{"compound": "barium diazenide (BaN₂)", "space_group": "C2/c", "system": "(0 1 0) slab, 4.4 Å slab", "method": "GGA-PBEsol", "density of states within about 0.2 eV of the Fermi level [states/eV per atom]": 0.553}
{"compound": "AgCuZn₃", "space_group": "P3m1", "method": "DFT-LDA", "density of states within about 0.2 eV of the Fermi level [states/eV per atom]": 0.341}
{"compound": "PtCuAl₂(0 0 1) surface", "space_group": "P2₁", "system": "9.6 Å slab", "method": "AM05", "density of states within about 0.2 eV of the Fermi level [states/eV per atom]": 0.311}
{"compound": "IrPd₂NiGe₂", "space_group": "P4̄m2", "method": "GGA-PBE", "density of states within about 0.2 eV of the Fermi level [states/eV per atom]": 0.384}
{"compound": "CaAl₂Ge₂(112̄0) surface", "space_group": "P3̄m1", "system": "6.3 Å slab", "method": "revPBE+D3(BJ)", "density of states within about 0.2 eV of the Fermi level [states/eV per atom]": 0.264}
{"compound": "barium silicide (BaSi₂)", "space_group": "P6/mmm", "system": "(112̄0) slab, 12.3 Å slab", "method": "DFT-LDA", "density of states within about 0.2 eV of the Fermi level [states/eV per atom]": 0.369}
{"compound": "Ni₂Cu₃(101̄1) surface", "space_group": "R3̄m", "system": "4.3 Å slab", "method": "r²SCAN", "density of states within about 0.2 eV of the Fermi level [states/eV per atom]": 1.035}
{"compound": "TiGeSb(1 0 0) surface", "space_group": "P4/nmm", "system": "9.2 Å slab", "method": "GGA-PBEsol", "density of states within about 0.2 eV of the Fermi level [states/eV per atom]": 0.731}
{"compound": "Ag", "space_group": "Fm-3m", "system": "(111) surface, 4.8 Å film", "method": "revPBE", "density of states within about 0.2 eV of the Fermi level [states/eV per atom]": 0.291}
{"compound": "ε-dititanium nitride(1 0 0) surface", "space_group": "P4₂/mnm", "system": "12.4 Å slab", "method": "optB86b-vdW", "density of states within about 0.2 eV of the Fermi level [states/eV per atom]": 0.894}
{"compound": "Fe₃Sn(1 1 0) surface", "space_group": "Fm3̄m", "system": "8.4 Å slab", "method": "RPBE", "density of states within about 0.2 eV of the Fermi level [states/eV per atom]": 0.837, "spin polarisation near the Fermi level [%]": -50.54, "largest spin moment on one atom [μB]": 2.570}
{"compound": "RuNi", "system": "(100) slab, around 8 Å thick, {111} surface in the parent cubic setting", "method": "DFT-LDA", "density of states within about 0.2 eV of the Fermi level [states/eV per atom]": 1.427}
{"compound": "HfMoN₂(112̄0) surface", "space_group": "P6̄m2", "system": "5.5 Å slab", "method": "GGA-PBE", "density of states within about 0.2 eV of the Fermi level [states/eV per atom]": 0.256}
{"compound": "TiGeSi", "space_group": "C2/c", "system": "(001) surface, 8.6 Å film", "method": "DFT-LDA", "density of states within about 0.2 eV of the Fermi level [states/eV per atom]": 0.821}
{"compound": "NbRu₂Ti", "space_group": "Fm3̄m", "method": "GGA-PBE", "remark": "doubtful", "density of states within about 0.2 eV of the Fermi level [states/eV per atom]": 0.831}
{"compound": "HfZr", "system": "(11-20) film, about 10 Å thick", "method": "GGA-PBE", "remark": "doubtful", "density of states within about 0.2 eV of the Fermi level [states/eV per atom]": 0.893}
{"compound": "IrNiGe₂(1 0 0) surface", "space_group": "Pmn2₁", "system": "5.4 Å slab", "method": "revPBE", "density of states within about 0.2 eV of the Fermi level [states/eV per atom]": 0.501}
{"compound": "Fe₃Ni₂", "space_group": "C2/m", "method": "r2SCAN+rVV10", "density of states within about 0.2 eV of the Fermi level [states/eV per atom]": 0.750, "spin polarisation near the Fermi level [%]": -63.55, "largest spin moment on one atom [μB]": 2.882, "experimental value": "Fe0.6Ni0.4 (alloy, Fm-3m): ordered moment 2.44 μB (polycrystal, for Fe, 298 K, disordered, neutron scattering)"}
{"compound": "D023 hafnium trialuminide", "method": "GGA-PBE", "density of states within about 0.2 eV of the Fermi level [states/eV per atom]": 0.293}
{"compound": "RuPdSi₄(112̄0) surface", "space_group": "R3̄m", "system": "4.0 Å slab", "method": "GGA-PBEsol", "density of states within about 0.2 eV of the Fermi level [states/eV per atom]": 0.310}
{"compound": "NiAs-type SnCu(101̄0) surface", "system": "14.6 Å slab", "method": "GGA-PBE", "remark": "doubtful", "density of states within about 0.2 eV of the Fermi level [states/eV per atom]": 0.392}
{"compound": "Co", "space_group": "Fm-3m", "system": "(001) surface, 19.1 Å film", "method": "GGA-PBEsol", "density of states within about 0.2 eV of the Fermi level [states/eV per atom]": 1.129, "spin polarisation near the Fermi level [%]": -73.63, "largest spin moment on one atom [μB]": 1.845}
{"compound": "marcasite lithium superoxide", "method": "GGA-PBEsol", "density of states within about 0.2 eV of the Fermi level [states/eV per atom]": 0.619}
{"compound": "TiTaGe₂Si₂", "space_group": "C2", "method": "DFT-LDA", "density of states within about 0.2 eV of the Fermi level [states/eV per atom]": 0.301}